First-principles data

PBEsol with a finer k-mesh on r2SCAN+rVV10 geometries predicts that the Ru/o-Hf<sub>0.5</sub>Zr<sub>0.5</sub>O<sub>2</sub>/Ru stack in short circuit ((111)-oriented Pca2_1 film, (0001)-oriented metal) (6 cation planes thick, ordered alloy, hcp Ru strained to fit the film, abrupt single-domain model, polarization counted from cubic fluorite, with Si in place of all the outermost cations at its top interface, at the bottom electrode) (remark: the same calculation in r2SCAN+rVV10 missed its lab check; includes any change in the interface's bonding) has an n-type SBH difference between polarization states (away from minus toward the electrode) of -0.10 eV. rev-vdW-DF2 predicts that a 5-layer stack of WS2 in AbA CaC AcA CbC BcB stacking (sites lettered from the bottom, anions in capitals) (remark: not checked against measurements) has a ⟨φ⟩_2 − ⟨φ⟩_1 (layer averages of the electrostatic potential at the atoms, numbered from the lowest layer) of 68.3 mV, a ⟨φ⟩_3 − ⟨φ⟩_2 (layer averages of the electrostatic potential at the atoms, numbered from the lowest layer) of 0.1 mV, a ⟨φ⟩_4 − ⟨φ⟩_3 (layer averages of the electrostatic potential at the atoms, numbered from the lowest layer) of -60.8 mV and a ⟨φ⟩_5 − ⟨φ⟩_4 (layer averages of the electrostatic potential at the atoms, numbered from the lowest layer) of -8.9 mV. r2SCAN+rVV10 gives the reaction [Cl]* + Ru(EtCp)2 → EtCp* + [Cl]Ru(EtCp) (Ru(EtCp)2 = bis(ethylcyclopentadienyl)ruthenium) at a full inhibitor layer of trichloro(propyl)silane (bound by Si(nPr)Cl3 → SiC3H7Cl2* + Cl*; 2.0 per nm²), less one molecule per cell, on bare Cu(111) (1.48 nm² cell) (remark: not checked against measurements; a lower path may exist; from a constrained structure, not a true saddle; the products lie above the transition state) an energy of the transition state with respect to the separated reactants of 1.45 eV. r2SCAN gives a Zn atom (bonded to 4 O; 3.35 Å from the defect) at interstitial H (charge -1; as a hydroxyl; nearest metals Zn at 2.6 Å, In at 2.6 Å, In at 2.7 Å, Ga at 3.0 Å and Ga at 3.1 Å) in amorphous 1:3:2 indium-gallium-zinc oxide (remark: such values missed their lab check; a learned potential made the glass; metals trap two of the electrons, and in HSE06 such forms are almost never as stable as charge +1) a ⁶⁷Zn C_Q of 25.0 MHz and an electric field gradient asymmetry parameter of 0.26. r2SCAN+rVV10 gives antipolar orthorhombic (Pbca) HfO2 with La on 6.25% of the cation sites and W on 3.12% of the cation sites (stress-free, one quasi-random Hf29La2WO64 cell) an effective number of nearest neighbors of La of 6.9, a mean bond length of lanthanum atoms of 2.375 Å, an effective number of nearest neighbors of Hf of 6.8, a mean bond length of hafnium atoms of 2.136 Å, an effective number of nearest neighbors of W of 6.5 and a mean bond length of tungsten atoms of 1.979 Å. optB88-vdW//rev-vdW-DF2 predicts that an adlayer of atomic C on Ru(10-15) (1.35 nm² cell) (remark: the surface itself rearranges; lies above a mixture of thinner and denser layers in rev-vdW-DF2) has an average formation energy per adsorbate with respect to CH<sub>4</sub> and H<sub>2</sub> gases, 11.8 adsorbates/nm² of 1.58 eV. PBEsol on HSE06 geometries gives a vacancy–P defect pair (V<sub>N</sub>–P<sub>N</sub>) in wurtzite GaN in P6<sub>3</sub>mc (charge 0, spin 1/2, about Cs symmetry, nucleus: Ga with 3 N at 1.94 to 1.99 Å, with the most spin, mean of 2 alike) a ⁶⁹Ga nuclear quadrupole coupling eQV_zz/h of 27.4 MHz and a local spin population from Voronoi analysis of 0.150 electrons. rev-vdW-DF2 predicts that CH<sub>2</sub>CHCHCH<sub>2</sub> adsorbate on the silicon-terminated (112) face of tetragonal-phase MoSi<sub>2</sub> has a ΔZPVE on adsorption of 0.06 eV, a q<sub>Bader</sub>(ads) of -1.12 e, a ΔWF on adsorption, 1.24 nm² per adsorbate of -0.29 eV and an ω<sub>max</sub> of the adsorbate (harmonic) of 3059 cm^-1. LDA on PBEsol geometries gives randomly placed interstitial O atoms in Ir in Fm-3m (2.9 per 100 lattice sites) a g(E<sub>F</sub>), electronic density of states per atom at the Fermi level of 0.90 states/(eV atom). ωB97M-V//ωB97X-D3(BJ) gives gaseous SiH3(NCO) (name: (isocyanato)silane) (remark: not checked against measurements) a VIE of 11.10 eV and an ionization energy (adiabatic) of 10.78 eV. r2SCAN predicts that germanium dangling bond with two Ge neighbors and one O neighbor, near the interface between Ge(001) and Al<sub>2</sub>O<sub>3</sub> (0.8 Å into the Ge from interface 1, the upper (001) face of Ge against Al2O3) (remark: one site in one model; one charge is only metastable; the same calculation in HSE06 failed its lab check on Si and SiC) has a trap energy E<sub>T</sub> − E<sub>V</sub> for the 0/-1 transition, referenced to the Ge valence band of -0.10 eV. r2SCAN+rVV10 predicts that (Ca, H) co-doped anatase TiO<sub>2</sub> (1 Ca_Ti + 2 H_i in 16 f.u.) (lowest arrangement found, stress-free, space group C2) (remark: not checked against measurements) has a shortest cell length of 3.790 Å, a second-longest lattice constant of 3.790 Å, a largest of the lattice constants a, b and c of 9.780 Å, a formula unit volume V<sub>fu</sub> of 35.12 Å3 and a maximum atomic displacement from ideal positions of 0.62 Å. rev-vdW-DF2 predicts that EtCpH/Mo(110) (EtCpH: 1-ethylcyclopentadiene) (remark: this method missed its lab check on binding energies) has a ΔG of adsorption at 200 °C and a pressure of 10 Pa, harmonic adsorbate model of -1.21 eV, a ΔG of adsorption at 300 °C and a pressure of 10 Pa, harmonic adsorbate model of -0.91 eV and a ΔG of adsorption at 400 °C and a pressure of 10 Pa, harmonic adsorbate model of -0.61 eV. ωB97M-V/SMD//B3LYP-D4 with 12 explicit outer waters predicts that the anation of aqueous [Ca(H<sub>2</sub>O)<sub>8</sub>]²⁺ by F⁻ yielding [CaF(H<sub>2</sub>O)<sub>7</sub>]⁺ + H<sub>2</sub>O (remark: this method missed its lab check; the method's mean absolute error on like measurements is 1.8 log units) has a log10 K<sub>assoc</sub> at T = 25 °C of 3.2 and a standard Gibbs energy of reaction (Δ<sub>r</sub>G°) at 25 °C of -18.1 kJ/mol. PBEsol ΔSCF on r2SCAN+rVV10 geometries gives a surface C atom (bonded to 3 Si, and to O of the adsorbate; level with the adsorbate-free surface's top heavy atom) beside reacted atomic O (turned into OH (with H from the slab, on C)) on 4H-SiC(000-1) surface with each topmost C atom capped by one H atom (coverage 1.02 per nm²) (remark: other products may be lower) a C 1s binding energy (referenced to the vacuum level of the adsorbate-free surface, calibrated to one measured line) of 287.80 eV and a C 1s BE shift from the substrate signal of 1.65 eV. HSE06 predicts that ZrO<sub>2</sub> (polar orthorhombic, Pca2_1) co-doped with Al on 6.25% and Ce on 3.12% of cation sites, with charge-compensating vacancies on 1.56% of the O sublattice (stress-free, one quasi-random Zr29Al2CeO63 cell) (remark: not checked against measurements) has a calculated electronic band gap (counting any defect levels) of 3.69 eV. DD-PBE0 on HSE06 geometries gives a Pt interstitial defect (Pt<sub>i</sub>) in β-N<sub>4</sub>Si<sub>3</sub> (charge -1, spin 1/2, about C3h symmetry, nucleus: Si with 4 N at 1.72 to 1.74 Å, 3.97 Å from the atom with the most spin, mean of 6 alike) (remark: this charge is never the stable one; the isotropic part lacks core polarization) a ²⁹Si Fermi contact term of 0.33 MHz and an A<sub>dip</sub>(²⁹Si) (A∥ = A<sub>iso</sub> + 2A_dip) of -0.34 MHz. rev-vdW-DF2 predicts that B6P in R-3m has an average volume per atom of 8.7 Å³ per atom. PBEsol gives Ni_3 cluster on uncovered β-Mo<sub>2</sub>N(001) (remark: the same calculation in r2SCAN+rVV10 missed its lab check; reactions weren't searched for, so a lower one may exist) an energy of the surface-bond-breaking configuration relative to the lowest-energy intact configuration of -0.49 eV. ωB97M-V//ωB97X-D3(BJ) gives the reaction TaOI(g) + e⁻ → TaI(g) + O⁻(g) (remark: not checked against measurements; a ground state's spin is unsure) a thermodynamic threshold energy at 0 K of 6.77 eV. ωB97M-V//ωB97X-D3(BJ) predicts that gaseous GaMe2Et (name: ethyldimethylgallium) has a VIE of 9.12 eV. a collision-limit estimate on PBE0-D3(BJ) predicts that the gas-phase reaction Al(NMe2)2 → Al(NMe2) + NMe2 (remark: not checked against measurements) has a maximum possible log10 k∞ at 200 °C, k∞ in s⁻¹ of -2.7, a maximum possible log10 k∞ at 300 °C, k∞ in s⁻¹ of 1.0 and a maximum possible log10 k∞ at 400 °C, k∞ in s⁻¹ of 3.7. r2SCAN-D4//ωB97X-D3(BJ) gives the gas-phase abstraction Ni(tmeda)Cl2 + H → Ni(CH3N(CH2)CH2CH2N(CH3)CH3)Cl2 + H2 (tmeda: tetramethylethylenediamine) (remark: the same calculation in ωB97M-V missed its lab check on transition metals' reaction enthalpies; spin-contaminated) an enthalpy of reaction at 298 K of -121.0 kJ/mol. HISS gives near-interfacial V_O in an amorphous Al<sub>2</sub>O<sub>3</sub>/InGa<sub>3</sub>Zn<sub>2</sub>O<sub>8</sub> bilayer, both layers amorphous (5.0 Å into the amorphous InGa3Zn2O8 from interface 1, at a site bonded to 2 Ga + 2 Zn, Fermi level at the VBM of amorphous InGa3Zn2O8, against O2 molecules) (remark: one site in one model; includes a wider rearrangement of the stack; not converged with the cell's size; a lower structure may be missing; not checked against measurements) a formation energy of the +2 charge state of -2.72 eV. B2GP-PLYP-D3(BJ)//ωB97X-D3(BJ) predicts that the gas-phase dissociation SnH(OMe)2 → SnH(OMe) + OCH3 (remark: not checked against measurements) has a bond dissociation energy D_0 of 1.75 eV. rev-vdW-DF2 predicts that the reaction 1/2 [RhCl(PF3)2]2(g) + 1/4 Si2H6(g) → Rh(s) + 2 PF3(g) + 1/2 SiCl2(g) + 3/4 H2(g) (remark: this method missed its lab check, putting depositions too far uphill) has an electronic energy of reaction of 0.93 eV, a reaction free energy at 200 °C with each gas at 1 bar of -1.08 eV, a reaction free energy at 300 °C with each gas at 1 bar of -1.46 eV and a reaction free energy at 400 °C with each gas at 1 bar of -1.83 eV. PBEsol on r2SCAN+rVV10 geometries gives a nonpolar o-phase (Pbcn) HfO<sub>2</sub> (100) film with 6 layers of metal ions and vacuum on both sides (indexed on a 4.9 × 5.7 × 5.2 Å cell, with 1 × (O replaced by NH) on each face per 30 Å² cell) (remark: not checked against measurements) a specific surface energy (mean of both faces, relative to the crystal and free NH3 and H2O at 0 K) of 2.57 J/m^2, an energy with respect to the bulk monoclinic (P21/c) phase and isolated NH<sub>3</sub> and H<sub>2</sub>O molecules at 0 K of 928.7 meV per cation, an E(parent bulk) − E(monoclinic P21/c bulk) of 133.1 meV per cation and a reaction energy relative to the bare film per O replaced by NH, with NH<sub>3</sub> consumed and H<sub>2</sub>O released (negative if favorable) of 1.193 eV. RPBE ΔSCF on r2SCAN+rVV10 geometries predicts that a surface Si atom (bonded to Si and 2 Ti, and to F and Mo of the adsorbate; 0.6 Å above the adsorbate-free surface's top heavy atom) beside intact adsorbed MoF6 on clean C54-TiSi<sub>2</sub>(001) slab (coverage 0.64 per nm²) (remark: its lab check passed, but had no case like this; the thin slab distorts; the surface is metastable, as it has a lower form; partly dissociated, with a bond stretched by over 18%; at best metastable, as a reacted form is lower; a bond of the surface opens) has a BE(Si 2p3/2) relative to the Fermi edge with single-line experimental calibration of 99.92 eV and a Si 2p3/2 BE shift from the substrate signal of 0.84 eV. rev-vdW-DF2 predicts that the reaction Ni(Me-amd)2* → Ni(Me-amd)* + Me-amd* on Ni/Si-terminated NiSi(111) (Me-amd: N,N'-dimethylacetamidinate) (remark: this method puts whole depositions too far uphill) has a reaction energy at infinite separation of the adsorbed species of -1.25 eV. PBEsol ΔSCF on r2SCAN+rVV10 geometries predicts that a C atom (bonded to H, 2 C and Ir; C-C 1.44 to 1.52 Å, C-Ir 2.13 Å; one of 2 alike) of gaseous (1,3-cyclohexadiene)(methylcyclopentadienyl)iridium (Ir(MeCp)(chd)) (isolated molecule) (remark: its lab check passed, but lacked some of these elements) has a C 1s ionization potential (IP, relative to vacuum, aligned to one experimental line) of 289.64 eV and a carbon 1s core-electron binding energy shift (ΔCEBE) from C bonded to 4 H in gaseous CH<sub>4</sub> of -1.20 eV. PBE0-D3(BJ) on r2SCAN+rVV10 geometries gives the reaction Mg-O + H2O → Mg-OH + H-O of one molecule with one Mg-O bond in amorphous CaMgSi2O6 (at one 1.97 Å bond picked as typical, with the attacked Mg bonded to 6 O, and the leaving O to 1 Si, 1 Mg and 1 Ca at angles of 101° and 129° to the bond) (remark: barely checked against measurements; a learned potential made the glass; other bonds change too; probably about 0.2 eV too low, to judge by coupled cluster on molecules; the search is unsure in glasses with a metal; includes the molecule's move from another atom, where it may react more easily; the attacked bond doesn't fully break) a transition-state energy above the molecule's lowest state beside the bond of 1.39 eV. r2SCAN + spin-orbit coupling predicts that orthorhombic GePd (r2SCAN structure, axes b < a < c) has a ballistic conductance per unit area across the (111) plane of 0.511 ×10¹⁵ S/m².